{"formula": "Al2SnAs2", "sg": "Pnma", "xc": "HSE06+D3", "energy of formation [eV/atom]": -0.34}
{"formula": "MgHgSe₂", "sg": "P4̄m2", "xc": "r2SCAN with spin-orbit coupling", "split-off energy of the valence edge in r2SCAN [eV]": 0.318, "spin splitting at the valence edge in r2SCAN [meV]": 5, "Rashba coefficient of the valence edge in r2SCAN [eV Å]": 0.32, "spin splitting at the conduction edge in r2SCAN [meV]": 0.000, "Rashba coefficient of the conduction edge in r2SCAN [eV Å]": 0.10}
{"formula": "LiCaP", "sg": "Pnma", "xc": "HSE06+D3", "calculated band gap [eV]": 1.82}
{"formula": "LiOs2Be7Si2", "sg": "P3m1", "xc": "PBEsol", "energy of formation [eV/atom]": -0.32}
{"formula": "LiBiCl₄", "sg": "P1̄", "xc": "r2SCAN+rVV10", "volume [Å³/atom]": 24.0}
{"formula": "anticotunnite Li₂S", "xc": "r2SCAN", "energy of formation [eV/atom]": -1.45, "experiment": "Li2S (Fm-3m): formation enthalpy -106.7 kcal/mol (298 K)"}
{"formula": "defect chalcopyrite CdGa₂Se₄", "sg": "I4̄", "xc": "r2SCAN+D4", "holes' least distance to the next band, among the states near their edge [eV]": 0.00, "hole mass in the lightest direction [mₑ]": 0.91, "hole mass in the heaviest direction [mₑ]": 1.05, "holes' distance to the next band at their edge [eV]": 0.00, "distance from the electrons' edge to the other spin's [eV]": 0.00, "distance from the holes' edge to the other spin's [eV]": 0.00}
{"formula": "SrPtAl₂Si", "sg": "I4mm", "xc": "r2SCAN", "energy of formation [eV/atom]": -0.84}
{"formula": "SrMg₂N₂", "sg": "P3̄m1", "xc": "r2SCAN", "calculated Kane energy of the transition across the least direct gap [eV]": 8.59}
{"formula": "calcite-type GaBO3", "sg": "R-3c", "xc": "r2SCAN", "calculated least direct gap [eV]": 5.03}
{"formula": "Au2TlP2", "sg": "Cmcm", "xc": "r2SCAN+rVV10", "volume [Å³/atom]": 20.9}
{"formula": "tistarite (Ti₂O₃)", "xc": "r2SCAN+rVV10", "energy of formation [eV/atom]": -3.22, "experiment": "formation enthalpy -1520.8 kJ/mol (s-A (low-temperature), 298 K)"}